DFT results

| Formula | Space group | Method | Remark | Incompressibility [GPa] |
|---|---|---|---|---|
| Pt3CaP | #107 | PBEsol | - | 166 |
| BaRh2Zn | R-3m | PBEsol | - | 80 |
| NiCu2Zn3 | P4/mmm | PET-OMat-S (machine-learned potential) | - | 121 |
| Al3Cu2Ag3 | #160 | PBEsol | - | 112 |
| MnK2F5 | #123 | PBEsol | not the ground state | 24 |
| CuBi3GeSe7 | #173 | MACE-MPA-0 (machine-learned potential) | - | 21 |
| Pt7Rh3 | #12 | PET-MAD-S 1.6 (machine-learned potential) | - | 225 |
| Ni4PdCo2 | #160 | SevenNet-l3i5 (machine-learned potential) | - | 247 |
| MgHgSe2 | Pmn21 | r²SCAN | - | 49 |
| In5Pt | #140 | PET-OMat-S (machine-learned potential) | - | 53 |
| Al2Rb2Se3S | #1 | PET-MAD-S 1.6 (machine-learned potential) | - | 17 |
| Ti2TaSb | P4/mmm | SevenNet-0 (machine-learned potential) | - | 124 |
| CuCo4 | #187 | EAM (force field) | - | 169 |
| InGa3AsBiSb2 | #42 | PET-OMAD-S (machine-learned potential) | - | 47 |
| NiPd2Co2 | #107 | MACE-MPA-0 (machine-learned potential) | - | 184 |
| Ga3Cu4Ca2Si | #115 | PBEsol | - | 84 |